DFT results

Task: estimate the HSE06-D3(BJ)//r2SCAN+rVV10 with a ωB97M-V cluster correction result for the etch step (*Si)2(*SiH)SiH + CF2(g) → (*Si)2SiH-CF2-*SiH (CF2 inserting into the Si-Si dimer bond) on Si(100)(2×1)-H, one H atop each dimer atom (lateral cell area of 1.18 nm²) (remark: r2SCAN+rVV10 missed its lab check on barriers).
Answer: activation energy from the adsorbed state 0.85 eV, ΔE_TS (relative to the separated reactants) 0.69 eV, E_b,rev 3.05 eV and maximum energy climb along the reaction path, from any state to a later one 0.85 eV